Computed values

With DFT-r2SCAN, we obtain for ScZr₂C₂O₂ (0001) (R3̄m) a work function Φ of 5.5 eV. With DFT-r2SCAN, we obtain for Ba₂₄Sb₇H(BO₃)₈ (010) (Cm) a work function Φ of 3.2 eV.